Relaxed structures from a DFT study of these cases:
- an O vacancy with added 2 H near the interface of amorphous Al2O3 on amorphous SiO2
- an O vacancy near the interface of amorphous Al2O3 on amorphous SiO2

They can include metastable forms and reference structures, such as a clean host or a free molecule. Learned potentials proposed many of the starting structures, and made any amorphous part.

A periodic cell (Al52H2O147Si35, charge +4), relaxed in r2SCAN:
236
Lattice="11 0 0 0 11 0 0 0 24.3453" pbc="T T T"
Al 2.461 8.3 0.016
Al 5.349 1.025 0.141
Al 2.51 2.939 0.115
O 2.906 6.322 0.126
Si 7.155 7.389 0.208
O 4.25 8.692 0.334
O 1.081 1.961 0.434
Si 8.943 5.141 0.435
Al 6.039 4.782 0.542
O 4.049 2.167 0.552
O 2.397 10.234 0.6
Al 0.939 0.199 0.752
Al 10.55 2.822 0.872
O 6.096 6.52 1.143
O 9.428 1.579 1.176
O 7.691 4.346 1.16
Al 9.893 7.749 1.17
O 8.126 8.29 1.215
Al 3.859 9.985 1.583
O 5.147 0.169 1.722
O 2.618 3.832 1.73
O 9.63 6.039 1.652
O 1.896 7.889 1.651
Al 2.418 6.195 1.885
O 5.451 4.102 2.042
Al 4.14 3.004 2.2
O 10.918 3.626 2.413
O 10.603 8.468 2.536
O 0.659 10.806 2.489
Al 8.48 1.288 2.555
Al 7.407 9.12 2.706
O 7.471 10.859 2.749
Al 1.345 9.122 2.816
Al 5.43 6.717 2.872
Al 7.115 4.099 2.994
O 5.89 8.374 3.021
O 7.079 2.278 3.139
Al 10.334 5.207 3.086
O 3.699 6.384 3.124
Al 1.51 3.665 3.202
O 1.259 5.567 3.156
O 3.121 9.749 3.162
Al 5.891 0.85 3.261
O 4.391 1.953 3.599
O 8.736 4.492 3.696
Al 0.309 0.798 3.887
O 9.615 1.371 3.934
O 1.58 1.988 3.913
O 6.3 5.539 3.937
O 8.559 8.683 3.988
Al 10.266 8.063 4.262
O 2.824 3.985 4.368
O 10.141 6.336 4.454
O 1.032 8.526 4.488
O 5.529 10.715 4.631
Al 2.845 5.721 4.673
Al 3.863 10.109 4.709
H 8.226 9.174 4.779
Al 3.13 2.24 4.941
Al 9.379 2.396 5.361
O 10.718 3.529 5.45
Al 9.06 5.23 5.426
O 0.237 10.882 5.435
O 2.984 0.414 5.561
O 4.267 5.679 5.718
O 3.528 8.643 5.69
Al 6.097 5.83 5.758
O 7.845 6.458 5.862
H 10.058 8.71 5.935
O 8.252 3.612 5.975
Al 1.806 8.235 6.005
O 1.83 6.506 6.214
O 7.921 9.756 6.18
Al 6.425 10.841 6.183
Al 9.677 10.433 6.386
O 6.54 1.486 6.488
Al 1.588 0.074 6.569
O 3.39 2.892 6.62
O 9.45 1.203 6.664
Al 7.591 7.984 6.726
O 5.947 4.411 6.903
O 5.931 7.324 6.863
Al 7.018 3.017 7.031
O 9.933 5.461 7.031
Al 10.797 3.944 7.143
Al 4.182 4.507 7.148
Al 4.506 8.28 7.111
O 5.524 9.771 7.197
O 1.603 9.439 7.386
O 1.208 1.372 7.679
O 1.422 4.191 7.679
Al 1.752 5.888 8.026
O 10.011 10.399 8.149
Al 2.406 2.756 8.2
O 3.555 5.948 8.221
Al 10.464 1.227 8.319
O 8.57 7.979 8.257
O 9.981 2.991 8.436
Al 9.6 6.492 8.401
O 0.31 6.813 8.738
O 3.864 8.8 8.673
O 7.219 3.045 8.822
O 4.061 3.579 8.848
Al 5.605 9.67 8.97
Al 2.265 9.346 9.103
O 8.368 5.473 9.228
Al 8.815 9.576 9.175
O 7.265 10.407 9.172
O 5.04 0.24 9.635
Al 5.669 3.504 9.559
Al 8.794 3.659 9.624
Al 6.942 6.41 9.79
O 6.092 8.07 9.775
O 1.87 2.677 9.907
O 5.642 5.218 9.939
O 1.877 5.418 9.946
Al 3.771 5.384 10.038
O 10.889 0.937 10.145
O 2.399 10.804 10.064
Al 6.709 0.74 10.341
O 1.831 8.13 10.468
O 8.383 1.412 10.608
Al 0.625 6.684 10.562
O 9.32 9.917 10.8
Al 1.58 1.236 10.859
O 10.095 4.126 10.867
O 5.852 2.458 10.974
O 9.99 7.248 10.961
Al 4.064 10.886 11.046
Si 9.622 0.456 11.102
Al 1.488 3.991 11.127
O 4.095 6.803 11.248
O 7.36 6.896 11.437
O 3.304 4.172 11.563
Al 5.669 7.894 11.553
Si 3.01 7.979 11.628
O 4.079 9.188 11.558
O 7.778 3.931 11.729
O 6.01 10.99 11.85
O 3.112 0.932 12.092
Si 8.852 7.146 12.123
O 0.974 2.478 12.219
O 0.982 5.58 12.155
Si 6.485 3.141 12.35
Si 9.292 4.336 12.286
O 10.095 0.743 12.622
O 9.194 5.785 12.941
O 5.436 4.174 13.027
O 2.249 7.685 13.007
Si 3.802 4.119 13.125
O 6 8.341 13.166
O 8.662 8.347 13.173
O 6.915 1.945 13.337
Si 10.775 2.062 13.294
Si 6.296 0.429 13.406
O 9.769 3.309 13.406
Si 1.704 6.213 13.504
Si 3.406 1.157 13.709
O 3.401 2.759 13.912
O 3.004 5.31 13.894
Si 7.305 8.775 13.986
O 4.834 0.519 14.089
O 7.286 10.41 14.147
O 2.302 0.331 14.521
O 0.625 6.402 14.658
O 0.191 1.734 14.798
O 7.329 8.059 15.418
Si 1.14 0.695 15.593
Si 10.987 6.575 16.137
O 0.346 10.401 16.09
O 9.773 5.532 16.402
O 10.39 8.061 16.391
O 1.817 1.389 16.852
Si 6.955 8.002 16.974
O 1.182 6.321 17.18
O 5.462 7.411 17.193
Si 10.751 9.406 17.213
O 7.088 9.543 17.528
O 8.203 1.292 17.663
O 1.739 3.808 17.669
O 7.837 6.838 17.676
Si 8.863 5.593 17.751
O 8.194 4.107 17.949
O 3.233 8.364 17.888
O 9.511 10.076 17.992
Si 1.893 2.295 18.159
Si 1.929 5.317 18.183
O 3.491 5.75 18.161
Si 4.28 7.169 18.243
Si 8.047 10.708 18.175
O 0.757 9.038 18.414
Si 8.04 2.635 18.62
O 3.323 2.068 18.89
O 9.814 6.048 18.982
Si 2.248 9.047 18.971
O 2.687 10.559 19.224
O 0.765 1.812 19.25
O 6.557 2.385 19.272
O 1.238 5.374 19.662
O 7.442 10.922 19.685
O 4.769 7.303 19.797
Si 3.378 0.825 19.928
O 9.085 2.579 19.885
O 4.893 0.448 20.225
Si 6.378 1.045 20.195
Si 10.786 5.81 20.245
O 2.393 8.163 20.326
Si 0.83 1.413 20.83
Si 3.727 7.545 21.022
O 9.941 4.765 21.14
O 2.41 1.205 21.205
O 10.96 0.121 21.265
Si 9.644 3.213 21.276
O 0.028 6.995 21.278
O 6.603 1.511 21.708
O 0.081 2.569 21.686
O 3.42 6.209 21.867
O 4.341 8.647 22.031
O 9.891 9.036 22.172
O 8.559 2.963 22.458
Si 10.09 10.592 22.541
Si 0.034 7.935 22.566
O 8.677 0.347 22.73
Si 7.713 1.632 22.865
O 1.536 8.418 22.915
O 2.528 4.053 23.183
Si 3.48 5.345 23.228
Si 5.109 9.162 23.323
O 5.2 10.737 23.365
O 6.517 8.358 23.475
O 5.002 4.885 23.556
O 8.063 6.21 23.879
O 10.516 7.351 23.983
O 10.827 10.592 23.962
O 6.87 1.819 24.227
O 10.052 4.167 24.218

A periodic cell (Al52H2O147Si35, charge +4), relaxed in r2SCAN:
236
Lattice="11 0 0 0 11 0 0 0 24.3453" pbc="T T T"
Al 5.404 1.052 0.104
Al 2.521 2.904 0.132
Al 2.383 8.242 0.066
O 2.906 6.332 0.215
O 1.049 1.964 0.308
Si 7.084 7.49 0.289
O 4.098 8.844 0.297
Si 8.859 5.173 0.431
O 4.107 2.183 0.541
Al 5.989 4.945 0.66
Al 0.561 0.285 0.787
Al 10.558 2.857 0.786
O 2.073 10.235 0.765
Al 9.901 7.712 0.999
O 9.646 1.435 1.16
O 7.624 4.404 1.218
O 8.163 8.331 1.226
O 6.049 6.698 1.327
Al 3.695 10.202 1.468
O 9.58 6.048 1.641
O 5.154 0.173 1.68
O 2.621 3.737 1.766
O 1.99 7.919 1.761
Al 2.49 6.258 1.996
O 5.409 4.175 2.114
Al 4.159 2.998 2.208
O 10.946 3.592 2.342
O 10.652 8.567 2.253
Al 8.528 1.284 2.469
O 0.5 10.932 2.567
Al 1.384 9.34 2.658
O 7.523 10.852 2.698
Al 7.746 9.149 2.81
O 7.085 2.264 3.025
Al 7.107 4.088 3.031
Al 10.354 5.14 3.014
O 1.25 5.558 3.065
Al 5.56 6.752 3.11
O 3.122 9.965 3.113
Al 5.914 0.856 3.204
Al 1.517 3.697 3.231
O 3.791 6.476 3.261
O 4.392 1.965 3.615
O 6.435 8.236 3.6
O 8.796 4.306 3.737
O 9.546 1.477 3.924
Al 10.387 8.035 3.899
Al 0.247 0.934 3.952
O 1.589 2.043 3.979
O 6.376 5.473 4.05
O 8.82 8.741 4.158
O 10.127 6.382 4.255
O 2.837 4.055 4.409
O 0.969 8.672 4.385
O 5.527 10.848 4.642
Al 3.819 10.372 4.659
Al 3.022 5.747 4.792
Al 3.144 2.349 5.015
Al 9.3 2.788 5.114
O 10.821 3.674 5.267
Al 7.429 8.313 5.334
Al 9.09 5.419 5.36
O 0.105 10.968 5.476
O 2.918 0.552 5.614
O 3.506 8.876 5.562
O 7.934 6.65 5.827
O 4.363 5.646 5.878
Al 6.183 5.92 5.862
Al 1.843 8.387 5.87
O 7.896 10.079 6.013
O 8.305 3.922 6.082
O 1.959 6.655 6.104
Al 6.411 0.104 6.212
O 5.912 7.703 6.199
H 10.228 8.126 6.312
Al 9.442 10.957 6.261
O 6.559 1.752 6.542
Al 1.492 0.173 6.589
O 9.419 1.663 6.566
O 3.496 2.969 6.723
O 10.219 5.658 6.772
H 10.526 8.618 6.793
Al 4.607 8.588 6.895
Al 10.903 4.043 6.972
Al 7.142 3.223 7.179
O 6.095 4.654 7.16
O 5.521 10.045 7.231
Al 4.323 4.546 7.339
O 1.592 9.512 7.323
O 1.494 4.295 7.642
O 1.187 1.525 7.654
Al 1.839 6.001 7.824
O 9.894 10.71 7.979
Al 9.806 6.696 8.072
Al 2.442 2.842 8.244
Al 10.464 1.468 8.309
O 10.107 3.246 8.383
O 3.509 5.906 8.376
O 8.798 8.103 8.523
O 3.921 8.788 8.519
O 0.481 6.92 8.607
O 8.606 5.67 8.901
O 7.34 3.26 8.988
O 4.218 3.655 9.015
Al 2.356 9.402 9.021
Al 5.643 9.652 8.986
Al 8.88 9.778 9.095
O 7.265 10.414 9.264
Al 7.65 7.073 9.446
Al 8.923 4 9.46
O 6.15 7.978 9.647
O 5.014 0.165 9.704
O 1.887 2.743 9.928
Al 5.81 3.668 9.861
O 2.379 10.874 9.955
O 10.814 1.078 10.108
Al 3.715 5.337 10.192
O 1.789 5.438 10.249
O 1.898 8.235 10.345
O 5.614 5.319 10.419
Al 0.739 6.869 10.4
Al 6.633 0.682 10.498
O 9.531 9.904 10.689
Al 1.559 1.249 10.811
O 8.281 1.252 10.829
O 9.795 4.15 10.95
Si 9.638 0.443 11.128
O 5.896 2.427 11.129
Al 4.019 10.866 11.117
O 7.738 6.819 11.172
O 3.993 6.884 11.176
O 10.289 7.261 11.194
Al 1.517 3.923 11.3
Al 5.83 6.997 11.28
O 3.316 4.131 11.718
Si 2.944 8.027 11.654
O 3.703 9.364 11.902
O 5.823 10.926 11.929
O 3.068 1.026 12.039
O 0.908 2.376 12.199
O 7.585 3.994 12.235
Si 9.027 7.108 12.174
Si 9.162 4.302 12.439
O 10.141 0.633 12.648
Si 6.423 2.979 12.627
O 0.882 5.035 12.554
O 1.968 7.406 12.768
O 6.006 7.796 12.842
O 9.232 5.78 13.071
O 8.578 8.302 13.157
Si 10.745 1.99 13.319
Si 3.698 4.017 13.318
O 5.304 3.878 13.372
Si 6.088 0.265 13.498
O 6.872 1.7 13.506
O 9.735 3.218 13.457
Si 1.646 6.02 13.583
Si 3.216 1.11 13.683
Si 7.09 8.456 13.838
O 3.076 2.689 14.024
O 3.047 5.315 14.053
O 4.638 0.524 14.155
O 6.88 10.047 14.156
O 2.1 0.165 14.355
O 0.122 1.673 14.843
O 0.647 6.417 14.755
O 7.079 7.737 15.284
Si 1.062 0.562 15.537
O 0.241 10.313 16.105
Si 10.972 6.485 16.203
O 9.776 5.406 16.396
O 10.336 7.95 16.474
O 1.9 1.209 16.734
Si 6.872 7.815 16.875
O 5.402 7.234 17.226
Si 10.692 9.32 17.248
O 1.138 6.198 17.271
O 7.078 9.375 17.372
O 8.137 1.146 17.588
O 1.686 3.638 17.577
O 7.806 6.696 17.583
Si 8.829 5.457 17.719
O 8.161 3.971 17.883
O 3.135 8.125 17.853
Si 1.891 2.119 18.043
O 9.444 9.954 18.038
Si 7.962 10.563 18.101
Si 1.881 5.113 18.19
O 3.448 5.538 18.217
Si 4.213 6.972 18.259
O 0.727 9.001 18.437
Si 8.011 2.496 18.546
O 3.303 1.964 18.828
Si 2.24 8.935 18.924
O 9.76 5.926 18.964
O 2.806 10.422 19.036
O 0.754 1.558 19.094
O 6.535 2.273 19.215
O 1.152 5.081 19.648
O 7.332 10.772 19.596
Si 3.371 0.695 19.833
O 9.081 2.437 19.792
O 4.702 7.18 19.804
O 4.866 0.377 20.239
Si 6.352 0.95 20.154
Si 10.731 5.63 20.222
O 2.373 8.154 20.338
Si 0.804 1.269 20.701
Si 3.696 7.52 21.032
O 2.361 0.985 21.091
O 9.808 4.647 21.119
O 10.85 0.081 21.231
Si 9.665 3.064 21.175
O 0.116 6.796 21.231
O 0.183 2.551 21.462
O 6.625 1.426 21.658
O 3.372 6.231 21.937
O 4.377 8.639 21.983
O 9.942 8.868 22.028
O 8.742 2.647 22.43
Si 0.056 7.774 22.487
Si 10.026 10.41 22.465
O 8.546 0.031 22.653
Si 7.753 1.426 22.797
O 1.51 8.31 22.944
O 2.564 4.06 23.239
Si 3.471 5.374 23.294
Si 5.014 9.24 23.3
O 5.04 10.819 23.318
O 5.016 5.009 23.634
O 6.43 8.485 23.6
O 7.892 6.248 23.947
O 10.449 7.141 23.854
O 10.708 10.437 23.914
O 6.996 1.663 24.208
O 9.908 4.164 24.19

A periodic cell (Al52H2O147Si35), relaxed in r2SCAN:
236
Lattice="11 0 0 0 11 0 0 0 24.3453" pbc="T T T"
O 2.866 6.349 0.143
Al 2.44 8.233 0.11
Al 5.331 1.117 0.293
Al 2.677 3.111 0.261
Si 7.141 7.375 0.315
O 4.228 8.56 0.287
O 1.291 2.033 0.541
Si 8.914 5.08 0.54
Al 1.169 0.234 0.775
O 4.16 2.359 0.824
O 2.518 10.103 0.801
Al 10.695 2.824 0.915
Al 6.004 4.864 0.926
O 9.541 1.612 1.185
Al 9.941 7.719 1.248
O 8.178 8.308 1.219
O 7.685 4.334 1.371
O 6.191 6.606 1.469
O 2.757 4.221 1.682
O 9.654 5.994 1.719
O 1.788 7.742 1.726
Al 4.139 9.812 1.709
O 5.154 0.264 1.836
Al 2.424 6.028 1.927
O 0.107 3.637 2.438
O 5.646 8.845 2.444
Al 8.571 1.306 2.527
O 5.503 4.232 2.481
O 0.759 10.796 2.484
Al 4.028 3.296 2.624
O 10.521 8.582 2.618
Al 7.358 9.239 2.55
O 7.566 10.899 2.733
Al 1.444 9.117 2.809
Al 5.299 7.221 3.068
Al 7.217 4.018 3.236
Al 10.373 5.157 3.15
O 3.701 6.463 3.185
Al 5.922 0.892 3.325
O 7.178 2.227 3.265
O 3.214 9.655 3.256
O 1.258 5.537 3.478
H 8.221 7.444 3.75
O 4.502 1.971 3.764
Al 1.245 3.552 3.794
O 9.005 4.08 3.808
Al 0.374 0.721 3.89
O 9.721 1.343 3.888
O 8.176 8.402 3.945
O 1.695 1.836 4.044
O 2.961 3.864 4.212
O 9.752 6.425 4.237
Al 10.342 8.073 4.313
O 1.109 8.472 4.473
O 6.963 5.215 4.552
Al 2.822 5.682 4.655
O 5.946 7.512 4.696
O 5.592 10.731 4.705
Al 3.943 10.049 4.808
Al 3.253 2.126 5.055
Al 9.43 2.654 5.078
O 0.074 3.451 5.236
Al 8.667 5.379 5.337
O 0.28 10.819 5.417
O 3.072 0.346 5.68
O 4.203 5.432 5.696
Al 7.252 8.366 5.694
O 3.627 8.612 5.789
H 10.025 8.672 5.83
Al 5.909 5.971 5.871
O 8.037 10.081 5.856
Al 1.918 8.237 5.991
O 1.874 6.503 6.134
O 8.412 3.686 6.154
Al 9.643 10.722 6.227
Al 6.513 10.936 6.249
O 8.087 6.903 6.304
O 9.596 1.474 6.489
Al 1.59 0.056 6.592
O 10.109 5.492 6.561
O 6.507 1.549 6.724
O 3.418 2.862 6.692
Al 10.823 3.966 6.924
O 5.985 9.366 7.013
Al 7.076 3.112 7.129
O 5.977 4.483 7.058
Al 4.711 7.901 7.118
Al 4.212 4.471 7.237
O 1.617 9.424 7.355
O 1.219 1.4 7.649
O 1.415 4.193 7.602
Al 9.52 6.719 7.648
Al 1.701 5.894 7.856
O 9.959 10.598 7.985
Al 10.466 1.37 8.237
Al 2.377 2.774 8.215
O 10.077 3.141 8.345
O 3.43 5.893 8.284
O 0.251 6.86 8.406
O 8.748 8.094 8.547
O 4.008 8.855 8.519
O 8.554 5.63 8.773
O 7.306 3.231 8.94
Al 5.697 9.557 8.89
O 4.112 3.633 8.957
Al 2.402 9.381 8.987
Al 8.88 9.736 9.084
O 7.272 10.444 9.124
Al 8.9 3.988 9.364
Al 7.626 7.013 9.401
O 5.014 0.113 9.548
Al 5.748 3.67 9.731
O 6.165 7.982 9.704
O 1.802 2.727 9.896
O 2.368 10.88 9.889
O 10.77 1.026 10.085
Al 3.628 5.315 10.083
O 1.647 5.448 10.086
Al 0.559 6.874 10.168
O 1.817 8.179 10.217
O 5.54 5.298 10.331
Al 6.603 0.682 10.358
O 9.451 9.878 10.699
Al 1.505 1.232 10.774
O 8.225 1.237 10.81
O 9.787 4.134 10.871
O 5.819 2.416 11.002
Al 3.984 10.839 10.985
Si 9.576 0.416 11.101
O 7.7 6.7 11.127
O 3.919 6.845 11.088
Al 1.386 3.961 11.223
Al 5.777 6.959 11.231
O 10.248 7.24 11.172
O 3.213 4.154 11.611
Si 2.852 7.978 11.552
O 3.621 9.325 11.746
O 5.756 10.926 11.798
O 3.021 0.967 11.986
O 7.554 3.955 12.104
Si 8.978 7.048 12.12
O 0.859 2.342 12.165
Si 9.127 4.269 12.357
Si 6.363 2.974 12.484
O 10.088 0.597 12.625
O 0.826 4.97 12.566
O 1.921 7.4 12.72
O 5.944 7.738 12.801
O 9.181 5.726 13.03
O 8.528 8.25 13.09
O 5.253 3.906 13.21
Si 3.64 4.042 13.196
Si 10.694 1.961 13.273
Si 6.039 0.247 13.368
O 6.786 1.701 13.391
O 9.649 3.162 13.38
Si 1.576 6.003 13.522
Si 3.189 1.108 13.621
Si 7.041 8.422 13.76
O 3.08 2.695 13.925
O 3.016 5.324 13.97
O 6.848 10.036 14.008
O 4.605 0.483 14.066
O 2.096 0.237 14.416
O 0.642 6.432 14.749
O 0.052 1.667 14.811
O 7.062 7.782 15.241
Si 1.043 0.654 15.581
Si 10.986 6.556 16.206
O 0.314 10.379 16.207
O 9.813 5.463 16.465
O 10.349 8.027 16.461
O 1.8 1.427 16.756
Si 6.886 7.89 16.836
O 5.403 7.347 17.192
O 1.169 6.338 17.271
Si 10.715 9.356 17.307
O 7.12 9.463 17.294
O 8.168 1.233 17.649
O 7.805 6.769 17.558
O 1.749 3.822 17.682
Si 8.841 5.554 17.771
O 3.22 8.378 17.93
O 8.175 4.056 17.972
Si 1.88 2.285 18.103
O 9.469 10.02 18.071
Si 7.982 10.625 18.094
Si 1.889 5.313 18.27
O 3.448 5.757 18.298
Si 4.253 7.176 18.279
O 0.723 8.971 18.502
Si 8.024 2.568 18.635
O 3.313 2.017 18.81
O 9.742 6.082 19.017
Si 2.229 9.015 19.031
O 0.752 1.808 19.189
O 6.561 2.317 19.322
O 2.623 10.544 19.263
O 7.285 10.775 19.562
O 1.137 5.319 19.717
O 4.823 7.342 19.803
Si 3.335 0.826 19.912
O 9.094 2.517 19.873
Si 6.359 0.956 20.204
O 4.835 0.463 20.256
Si 10.691 5.806 20.302
O 2.437 8.136 20.383
Si 0.795 1.45 20.788
Si 3.819 7.602 21.057
O 10.953 0.141 21.196
O 2.381 1.28 21.165
O 9.801 4.765 21.152
Si 9.59 3.196 21.274
O 10.986 6.967 21.353
O 0.069 2.62 21.636
O 6.685 1.238 21.732
O 3.643 6.277 21.958
O 4.459 8.776 21.969
O 9.971 9.076 22.282
O 8.514 2.916 22.445
Si 0.054 7.923 22.646
Si 10.22 10.634 22.571
O 8.8 0.343 22.87
Si 7.743 1.558 22.898
O 1.565 8.374 22.981
O 2.745 4.059 23.184
Si 3.598 5.414 23.326
Si 5.099 9.171 23.373
O 6.501 8.332 23.566
O 5.143 10.74 23.585
O 5.097 5.043 23.849
O 0.123 10.762 23.879
O 7.998 6.147 24.017
O 10.516 7.321 24.054
O 6.887 1.782 24.251
O 10.03 4.135 24.303

A periodic cell (Al52H2O147Si35), relaxed in r2SCAN:
236
Lattice="11 0 0 0 11 0 0 0 24.3453" pbc="T T T"
Al 2.375 8.392 0.017
Al 5.331 0.989 0.102
Al 2.464 2.904 0.091
O 2.848 6.338 0.164
O 1.022 1.942 0.334
Si 7.113 7.386 0.261
Si 8.932 5.162 0.388
O 4.186 8.677 0.365
O 3.983 2.07 0.467
Al 6.013 4.753 0.483
O 2.388 10.274 0.553
Al 0.887 0.199 0.695
Al 10.499 2.804 0.817
O 9.427 1.525 1.147
O 7.677 4.346 1.08
O 6.024 6.483 1.12
Al 9.838 7.772 1.243
O 8.057 8.237 1.322
O 9.595 6.036 1.628
O 1.763 7.973 1.647
Al 3.828 10.01 1.582
O 5.151 0.17 1.717
O 2.629 3.721 1.714
O 5.474 3.911 1.891
Al 2.331 6.297 1.894
Al 4.133 2.888 2.124
O 10.935 3.563 2.348
O 0.648 10.834 2.444
Al 8.533 1.194 2.55
O 10.423 8.584 2.639
Al 5.354 6.711 2.838
O 7.521 10.755 2.783
Al 7.126 4.036 2.909
Al 7.382 9.011 2.903
Al 1.246 9.165 2.863
Al 10.311 5.151 3.012
O 1.186 5.545 3.013
O 5.78 8.38 2.97
O 7.124 2.201 3.092
O 3.614 6.442 3.133
Al 5.941 0.834 3.231
Al 1.515 3.672 3.153
O 3.074 9.836 3.16
O 4.429 1.97 3.599
O 8.764 4.321 3.599
O 6.155 5.418 3.749
Al 0.398 0.849 3.85
O 9.683 1.325 3.913
O 1.68 1.998 3.854
O 10.098 6.315 4.346
Al 10.157 8.06 4.349
O 8.283 8.437 4.339
O 2.752 4.036 4.381
O 1.006 8.513 4.494
Al 2.884 5.739 4.714
Al 3.891 10.246 4.665
O 5.574 10.807 4.664
Al 3.186 2.342 4.97
H 8.156 9.831 5.079
Al 9.449 2.393 5.298
O 10.751 3.58 5.306
Al 9.16 5.023 5.31
O 0.441 0.014 5.416
O 3.101 0.538 5.592
Al 6.028 5.68 5.591
O 7.751 5.943 5.596
O 3.608 8.794 5.644
O 8.154 10.573 5.747
O 4.251 5.588 5.758
H 10.12 9.077 5.782
O 8.281 3.469 5.986
Al 7.818 7.621 6.013
Al 1.906 8.344 5.966
O 1.923 6.601 6.117
Al 6.485 0.057 6.215
O 6.003 7.425 6.189
Al 9.862 10.662 6.357
Al 1.718 0.199 6.606
O 9.761 1.408 6.699
O 3.466 2.943 6.683
O 6.404 1.596 6.846
O 10.123 5.455 6.807
Al 4.787 8.423 6.913
Al 10.918 3.952 7.039
O 5.982 4.47 6.963
Al 7.061 3.119 7.169
O 5.905 9.766 7.202
Al 4.248 4.532 7.253
O 1.712 9.54 7.344
O 1.326 1.465 7.744
O 1.511 4.247 7.652
Al 1.795 5.963 7.85
Al 9.648 6.859 7.773
O 10.088 10.569 8.147
Al 2.499 2.832 8.272
O 3.514 5.918 8.312
Al 10.574 1.375 8.383
O 10.124 3.151 8.439
O 0.409 6.948 8.457
O 4.051 8.845 8.499
O 8.577 5.689 8.83
O 7.328 3.302 8.967
O 4.19 3.65 8.981
O 9.038 8.104 8.981
Al 2.466 9.43 9.012
Al 5.795 9.622 8.995
Al 9.023 9.775 9.313
Al 8.935 4.051 9.405
O 7.39 10.425 9.351
Al 7.77 7.07 9.546
O 5.103 0.142 9.668
O 6.238 7.962 9.689
Al 5.791 3.683 9.82
O 2.458 10.921 9.945
O 1.895 2.782 9.955
Al 3.689 5.38 10.126
O 10.862 1.087 10.213
O 1.736 5.503 10.165
Al 0.643 6.933 10.237
O 1.89 8.253 10.281
O 5.584 5.318 10.401
Al 6.7 0.703 10.494
Al 1.606 1.289 10.843
O 8.312 1.319 10.928
O 9.784 4.205 10.934
O 9.578 9.971 10.927
O 5.896 2.452 11.105
O 3.988 6.91 11.12
Al 4.059 10.88 11.072
Si 9.667 0.517 11.261
Al 1.487 4.015 11.282
O 7.763 6.739 11.255
Al 5.84 6.989 11.27
O 10.362 7.263 11.309
Si 2.923 8.034 11.61
O 3.299 4.2 11.684
O 3.691 9.376 11.835
O 5.823 10.97 11.92
O 3.101 1.025 12.049
O 0.955 2.422 12.231
O 7.596 4.016 12.242
Si 9.063 7.105 12.226
Si 9.171 4.342 12.435
Si 6.421 3.015 12.595
O 0.895 5.013 12.616
O 10.174 0.718 12.779
O 2.006 7.443 12.78
O 5.984 7.823 12.818
O 9.245 5.784 13.138
O 8.577 8.303 13.19
O 5.302 3.935 13.32
Si 3.694 4.08 13.276
Si 10.804 2.091 13.367
Si 6.089 0.292 13.488
O 6.838 1.744 13.511
O 9.738 3.265 13.465
Si 1.638 6.048 13.568
Si 3.239 1.15 13.688
Si 7.071 8.464 13.815
O 3.123 2.733 14.003
O 3.066 5.364 14.046
O 6.888 10.071 14.128
O 4.643 0.527 14.17
O 2.116 0.258 14.421
O 0.682 6.476 14.777
O 0.189 1.832 14.906
O 7.027 7.769 15.274
Si 1.08 0.682 15.597
O 0.241 10.433 16.138
Si 10.965 6.576 16.2
O 9.78 5.489 16.437
O 10.324 8.048 16.428
O 1.89 1.322 16.817
Si 6.846 7.877 16.863
O 5.378 7.308 17.24
Si 10.672 9.398 17.242
O 1.11 6.327 17.304
O 7.057 9.454 17.321
O 8.123 1.228 17.591
O 1.694 3.773 17.646
O 7.782 6.771 17.585
Si 8.829 5.562 17.757
O 3.178 8.342 17.904
O 8.184 4.055 17.956
O 9.425 10.03 18.028
Si 1.876 2.253 18.116
Si 7.94 10.63 18.069
Si 1.836 5.262 18.251
O 3.395 5.709 18.274
Si 4.192 7.132 18.284
O 0.696 9.043 18.427
Si 7.988 2.558 18.581
O 3.292 2.058 18.88
O 9.742 6.095 18.995
Si 2.189 9.03 18.972
O 0.737 1.742 19.18
O 6.5 2.328 19.223
O 2.632 10.543 19.222
O 7.277 10.812 19.552
O 1.095 5.228 19.705
O 9.031 2.446 19.846
O 4.692 7.29 19.836
Si 3.317 0.811 19.918
Si 6.317 0.99 20.143
O 4.819 0.43 20.23
Si 10.657 5.742 20.282
O 2.314 8.157 20.335
Si 0.774 1.413 20.784
Si 3.632 7.532 21.045
O 9.694 4.715 21.072
O 10.915 0.133 21.242
O 2.353 1.217 21.184
Si 9.566 3.143 21.223
O 10.987 6.822 21.404
O 0.068 2.631 21.57
O 6.608 1.382 21.654
O 3.314 6.195 21.88
O 4.293 8.595 22.067
O 9.903 8.98 22.077
O 8.567 2.833 22.453
Si 10.073 10.52 22.5
Si 10.996 7.894 22.596
O 8.635 0.216 22.723
Si 7.696 1.521 22.82
O 1.51 8.371 22.896
O 2.464 4.066 23.205
Si 3.402 5.362 23.257
Si 5.054 9.125 23.354
O 5.123 10.696 23.356
O 4.939 4.908 23.526
O 6.48 8.369 23.533
O 8.026 6.246 23.869
O 10.825 10.52 23.913
O 10.465 7.427 24.052
O 6.847 1.75 24.174
O 10.038 4.185 24.183
